DFT results

Within r2SCAN+rVV10, polar orthorhombic Hf0.25Zr0.75O2 (space group Pca2₁) (fully relaxed, one Zr24Hf8O64 special quasirandom structure (SQS), single-domain, x_1 along the long axis and x_3 along P, with P referenced to fluorite) (remark: not checked against measurements) is found to have a piezoelectric constant d33 of -2.5 pm/V, a piezoelectric constant d31 of -2.4 pm/V, a piezoelectric constant d32 of -2.7 pm/V, a piezoelectric constant d15 of -2.7 pm/V, a piezoelectric constant d24 of 7.8 pm/V and a piezoelectric constant d33,f of a clamped film (along c) of -4.15 pm/V. Within PBEsol on HSE06 geometries, Cu_{Si} in zinc-blende Si0.5Ge0.5 (#216) (an ordered alloy, charge 0, spin 1/2, about Cs symmetry, nucleus: Si with 4 Ge at 2.40 to 2.41 Å, 5.99 Å from the atom with the most spin) (remark: not the lowest state that a search found; not HSE06's ground state; probably depends on the cell's size; a mean over unlike nuclei or directions; sensitive to the k-mesh) is found to have a net spin on the atom (in its Voronoi cell) of 0.037 electrons. The band of the antisymmetric deformation of CH3 bonded to N (mixed with the antisymmetric deformation of CH3 bonded to C; scissor of CH2 bonded to C and N; 6 modes per cell) at the reacting site after the step O-H* + Hf(NEtMe)4 → O-Hf(NEtMe)3* + HNEtMe on amorphous SiO2 with 4.1 OH per nm² (1.5 nm² cell) was studied in r2SCAN+rVV10 (remark: such values missed their lab check in r2SCAN+rVV10; one small patch, and a learned potential made the glass; the product may have lower forms), where its harmonic wavenumber of the band's lowest mode equals 1450 cm-1 and its harmonic wavenumber of the band's highest mode equals 1498 cm-1. one Ti atom on free-standing pristine monolayer 1H-MoSe2 was studied in HSE06+rVV10 on r2SCAN+rVV10 geometries (remark: the same calculation in r2SCAN+rVV10 missed its lab check; a lower state that displaces an atom of the sheet isn't counted), where its binding energy (at its deepest site, against the free atom, positive if bound) equals 2.71 eV. An F atom (bonded to Mo, and to Mo of the surface; F-Mo 2.14 Å, F-surface Mo 2.03 Å; one of 2 alike) of intact adsorbed MoF6 on bare Mo(110) (coverage 0.89 per nm²) was studied in RPBE ΔSCF on r2SCAN+rVV10 geometries (remark: not checked against measurements; at best metastable, as a reacted form is lower), where its core-level F 1s binding-energy shift (relative to F bonded to Mo in gaseous MoF6, after adding the adsorbate-free surface's work function) equals -4.21 eV. Cr_{Hf} in baddeleyite-type hafnium oxide (total magnetic moment 2 μB for q = +2 and 1 μB for q = +1) was studied in r²SCAN (remark: the same atoms are lower as another defect; the spin is unsure; one charge would lose its carrier to a band), where its mass-weighted displacement ΔQ between the charge states (+2/+1) equals 2.55 amu^½ Å and its largest displacement of an atom between the charge states (+2/+1) equals 0.15 Å. Within GGA-PBEsol, the 180° domain wall on (11-20) in wurtzite CuBr (the armchair inversion boundary, at -3% biaxial strain across the polar axis) (remark: not checked against measurements; a lower form on the path isn't counted) is found to have a wall energy of -23.8 mJ/m². Within harmonic transition-state theory on r2SCAN+rVV10//rev-vdW-DF2, the reaction Ru(C2H5)Cl3* + H* → RuCl3* + C2H6* on Al-terminated RuAl(100) (remark: the same calculation in rev-vdW-DF2 missed its lab check on barriers; a lower minimum lies just before the saddle) is found to have a log10 of the forward rate constant in s⁻¹ (200 °C, per site at unit coverages) of 7.2, a log10 of the forward rate constant in s⁻¹ (300 °C, per site at unit coverages) of 8.4 and a log10 of the forward rate constant in s⁻¹ (400 °C, per site at unit coverages) of 9.2. N migration by the interstitial mechanism in IrAl (Pm-3m) was studied in r2SCAN + harmonic transition-state theory (remark: not checked against measurements; the real crystal is probably full of vacancies, unlike this ideal one; most of the impurity would be trapped at vacancies, so a measured diffusivity would be lower), where its log10 of the diffusivity in m²/s (100 °C) equals -14.3, its log10 of the diffusivity in m²/s (400 °C) equals -10.9, its log10 of the diffusivity in m²/s (800 °C) equals -9.4, its activation energy of diffusion (Arrhenius slope at 400 °C) equals 0.56 eV and its log10 of the diffusion prefactor D0 in m²/s (400 °C) equals -6.7. Within HSE, the N_{i}–B_{Ga} complex in GaN (gallium nitride) (minimum-energy configuration at every charge state) (remark: not checked against measurements) is found to have a relaxation volume (charge -1, Fermi level at the valence band top) of -1.2 Å³, a relaxation volume (charge -1, Fermi level at the conduction band bottom) of -7.3 Å³, a slope of the formation energy with tensile biaxial strain in the (001) plane (charge -1, Fermi level at the valence band top) of -44 meV/%, a slope of the formation energy with tensile strain under uniaxial stress along [100] (charge -1, Fermi level at the valence band top, minimum over orientations) of -75 meV/% and a slope of the formation energy with tensile strain under uniaxial stress along [100] (charge -1, Fermi level at the valence band top, maximum over orientations) of 106 meV/%. Cu (copper) (#225) (stretched along [100], otherwise unconstrained) was studied in r²SCAN (remark: past the first instability in r2SCAN), where its volume change (at 10% tensile strain) equals 3.0 %, its volume change (at 12.5% tensile strain) equals 4.1 %, its volume change (at 15% tensile strain) equals 5.4 %, its volume change (at 17.5% tensile strain) equals 6.8 %, its volume change (at 20% tensile strain) equals 8.2 % and its volume change (at 22.5% tensile strain) equals 9.9 %. Within LC-ωPBE-D3(BJ)/SMD//B3LYP-D4, the aqueous cleavage of the Si-O bond of Si(OH)3-OSiH3 (a cluster model of SiO2) by HF2⁻ (4 further explicit waters, etchant at 1 mol/L, associative path) (remark: this method missed its lab check) is found to have a Gibbs energy barrier at 25 °C (largest rise from the reactants or any minimum reached first) of 57.1 kJ/mol and a log10 of the Eyring rate per bond in s⁻¹ (25 °C, 1 mol/L of etchant) of 2.8. the reaction Co(EtCp)2(g) + 2 SiH2Cl2(g) → CoSi2(s) + 2 cyclo[C(CHCH3)CHCHCHCH](g) + H2(g) + 4 HCl(g) was studied in ωB97M-V with measured sublimation enthalpies and rev-vdW-DF2's formation energy of the solid (remark: this method missed its lab check), where its reaction enthalpy at 298 K equals 3.10 eV. a-In-Ga-Zn-O (In:Ga:Zn = 5:1:3) containing an O_i defect (at a site where it rests at charge 0 as a peroxide ion, with O bonded to Zn at 2.02 Å, Zn at 2.10 Å, In at 2.23 Å, and O bonded to Zn at 2.00 Å, In at 2.31 Å) was studied in HISS (remark: a learned potential made the glass; not checked against measurements, and a related check on crystals missed; one site in one model), where its transition level below conduction band (0/-2) equals 1.26 eV and its transition level above valence band (0/-2) equals 1.78 eV. Within ωB97M-V//ωB97X-D3(BJ), the gas-phase dissociation MoCp(allyl)⁺ → Mo(allyl)⁺ + Cp (remark: not checked against measurements; a ground state's spin is unsure) is found to have a dissociation energy at 0 K of 4.25 eV. the gas-phase reaction SeH(CF3) → Se + CHF3 was studied in r2SCAN-D4//PBE0-D3(BJ) (remark: not checked against measurements), where its reaction enthalpy at 298 K equals 151.7 kJ/mol.